When an In atom (bonded to 7 O at 2.08 to 2.48 Å; 4.8 Å into the amorphous In3GaZn2O8 from the interface) in a stack of amorphous HfO2 on amorphous In3GaZn2O8 is calculated with PBEsol ΔSCF on HSE06 geometries (remark: atoms' shifts narrowly missed their lab check; one small model of the interface), the core-level shift (CLS) of In 3d from its mean binding energy at interior sites of the amorphous In3GaZn2O8 is -0.35 eV, the ΔE_B(In 3d, initial state) relative to the amorphous In3GaZn2O8 interior mean is -0.35 eV and the final-state term of ΔE_B(In 3d) relative to the mean line inside the a-In3GaZn2O8 is 0.00 eV.
We ran r2SCAN+rVV10 on the α-PbO2 phase of TiO2 with 1 hafnium in place of titanium per 16 formula units (fully relaxed, space group C2) (remark: not checked against measurements; the α-PbO2-type cell's phonons weren't tested) and found that its length of the shortest cell axis is 4.561 angstrom, its second-longest lattice constant is 4.904 angstrom, its longest cell parameter is 5.512 angstrom, its volume per formula unit is 30.82 Å³ and its maximum atomic displacement from ideal positions is 0.15 angstrom.
When polar orthorhombic (Pca21) Hf0.5Zr0.5O2 with La on 6.25% of the cation sites, Ge on 3.12% of the cation sites and compensating vacancies on 1.56% of the O sites (stress-free, one quasi-random Zr15Hf14La2GeO63 cell, uniform polarization reversal with the polar and spacer layers swapping roles) is calculated with HSE06 on r2SCAN+rVV10 geometries (remark: not checked against measurements; includes an atom's hop to another site), the polarization reversal barrier is 34.7 meV per formula unit.
When Ni substituting for Pt in free-standing monolayer 1T-PtS2 is calculated with r2SCAN+rVV10+SOC (remark: such values missed their lab check), the trap level E_t − E_v (1-/2-) is 2.72 eV, the trap depth E_c − E_t (1-/2-) is -0.71 eV and the (-1/-2) charge transition level relative to the vacuum level is -3.88 eV.
When a full inhibitor layer of butanoic acid (bound by nPrCOOH + OH* → C4H7O2* + H2O) on amorphous SiO2 with 4.1×10¹⁴ OH/cm² (3.4 molecules per nm² in a 1.45 nm² surface cell) is calculated with optB88-vdW//r2SCAN+rVV10 (remark: r2SCAN+rVV10 missed its lab check on layers' densities and losses; one patch of a glass that a learned potential made; the slab has a lower form), the average reaction energy per molecule is -0.15 eV and the energy change on re-adsorption of the most loosely bound inhibitor molecule is -0.17 eV.
When Al-doped m-HfO2 (P21/c, 12.5% cation substitution, charge-compensating vacancies at 3.12% of O sites, dopants sequentially filling neighboring cation planes normal to the polar-phase b axis) (Hf28Al4O62 supercell, zero stress) is calculated with DFT-r2SCAN (remark: not checked against measurements), the minimum pseudocubic lattice parameter is 5.096 angstrom, the median of the three pseudocubic lattice parameters is 5.123 angstrom and the longest pseudocubic lattice parameter is 5.299 angstrom.
We ran DFT-r2SCAN on an added Ag atom in a-As2Se3 (defect charge 0, ensemble average over cells) (remark: not checked against measurements; a learned potential made the glass; charge or spin leaves the guest in some cells; the guest binds to a flaw of the glass in some cells) and found that its energy barrier to migrate 10 Å from the most stable site is 0.59 eV.
We ran ωB97M-V/SMD//B3LYP-D4 on the third transition state in the aqueous cleavage of the Ti-N bond of Ti(NH2)3-NHTi(NH2)3 (a cluster model of a nitrogen-rich nitride of Ti) by H2O2 (keeping its O-O bond) (3 further explicit waters, etchant at 1 mol/L, a path on which the metal first binds the new group; at this point: Ti-N breaks) and found that its WBI of the Ti–N bond to the leaving group is 0.15, its central Ti atomic charge (IAO) is 1.32 e and its net atomic charge of the leaving N from IAO population analysis is -0.93 e.
When interstitial Si in 1T-HfS2 (space group P-3m1) is calculated with r2SCAN+rVV10 with HSE06 band edges (remark: a lower state may be missing; the guest may have taken a host atom's site; a charge may not be stable; a further charge may be stable), the maximum stable charge state, q_max is 4 e.
We ran HSE06 (partly with r2SCAN force constants) + T-matrix and Boltzmann transport on interstitial hydrogen (H_i) in m-HfO2 (+1 charge state, 1 × 10²⁰ defects per cm³, excluding scattering by free carriers, isotropic average) (remark: the same calculation in r2SCAN missed its lab check on dopants that give free carriers; the defect's scattering is probably a little low; the host's anharmonic force constants fit less well than usual) and found that its lattice thermal conductivity reduction at room temperature is 4.4 % and its additional thermal resistivity at room temperature is 3.6 m K/kW.
We ran RPBE//rev-vdW-DF2 on hydrogen loss from adsorbed CH3 (CH3* → CH2* + H*) on the Si/Ti-terminated C54-TiSi2(131) slab with bulk axes a < b < c and found that its barrier height from the adsorbed reactant to the transition state is 0.89 eV.
When the gas-phase reaction [InH2(vinyl)]2 → 2 InH2(vinyl) is calculated with CCSD(T)//PBE0-D3(BJ) (remark: not checked against measurements), the dissociation enthalpy at 298 K is 88.7 kJ/mol.
When amorphous indium-tin-zinc oxide with a cation ratio of In:Sn:Zn = 4:1:1 is calculated with TASK (remark: a learned potential made the glass; not checked against measurements), the average effective mass of electrons is 0.244 m0.
When lead impurity at the CSL Σ5 (210)[001] symmetric tilt boundary in fcc aluminum (substituted for Al where the boundary is most open, one solute atom per 0.89 nm² of grain boundary) is calculated with DFT-r2SCAN (remark: this method missed its lab check), the E_seg relative to a substitutional site in bulk Al (negative if bound) is -1.27 eV.
We ran r2SCAN+rVV10 on antimony replacing selenium (SbSe) in alpha-GeSe (space group Pnma) and found that its antimony Bader net charge at a total defect charge of +1 is 0.07 e, its antimony Bader net charge at a total defect charge of 0 is -0.12 e and its antimony Bader net charge at a total defect charge of -1 is -0.24 e.
When gaseous RhH2F⁺ (quartet, rearranged, cation of: fluorodihydridorhodium) is calculated with ωB97M-V//ωB97X-D3(BJ) (remark: a ground state's spin is unsure), the change in electronic energy from quartet to doublet is 0.08 eV.